Within GGA-PBEsol, Zn6S5Te in No. 5 is found to have a lowest ω_opt(Γ) (< 0 if imaginary) of 71.19 cm-1.
Within GGA-PBEsol, Pd2AuIn2 in No. 127 is found to have a lowest ω_opt(Γ) (< 0 if imaginary) of 11.99 cm-1.
ordered Zr0.75Ti0.25Se2 in No. 166 was studied in rev-vdW-DF2, where its lowest ω_opt(Γ) (< 0 if imaginary) equals -62.96 cm-1.
TaMo6 in No. 148 was studied in GGA-PBEsol, where its lowest ω_opt(Γ) (< 0 if imaginary) equals 139.7 cm-1.
Within SevenNet-l3i5 (machine-learned potential), PdNi4 in C2/m is found to have a lowest ω_opt(Γ) (< 0 if imaginary) of 113.0 cm-1.
Within GGA-PBEsol, TiVMoCo in P4mm is found to have a lowest ω_opt(Γ) (< 0 if imaginary) of 57.59 cm-1.
MgV5Ru6 in No. 71 was studied in GGA-PBEsol, where its lowest ω_opt(Γ) (< 0 if imaginary) equals 95.35 cm-1.
CaV2Ga4 in No. 139 was studied in GGA-PBEsol, where its lowest ω_opt(Γ) (< 0 if imaginary) equals 116.6 cm-1.
Within PET-OMat-S (machine-learned potential), VPd2Au2 in I4/mmm is found to have a lowest ω_opt(Γ) (< 0 if imaginary) of 51.36 cm-1.
Pt2NiCu3 in No. 12 was studied in EAM (force field), where its lowest ω_opt(Γ) (< 0 if imaginary) equals 80.55 cm-1.
Within GGA-PBEsol, VTa2NbC4 in No. 160 is found to have a lowest ω_opt(Γ) (< 0 if imaginary) of 93.51 cm-1.
Within PET-MAD-S 1.6 (machine-learned potential), RhAuGa3 in No. 12 (remark: doubtful) is found to have a lowest ω_opt(Γ) (< 0 if imaginary) of 23.53 cm-1.
VGa2Al8 in No. 2 was studied in GGA-PBEsol, where its lowest ω_opt(Γ) (< 0 if imaginary) equals 90.22 cm-1.
Within GGA-PBEsol, HgSnS in No. 156 (remark: doubtful: it relaxed to a cell whose proportions differ from the given one's by over 8%) is found to have a lowest ω_opt(Γ) (< 0 if imaginary) of 71.45 cm-1.
Within PBEsol+SOC, TiAgAl2 in I-4m2 is found to have a lowest ω_opt(Γ) (< 0 if imaginary) of 156.5 cm-1.
ZnP2 in No. 33 was studied in GGA-PBEsol, where its lowest ω_opt(Γ) (< 0 if imaginary) equals 83.65 cm-1.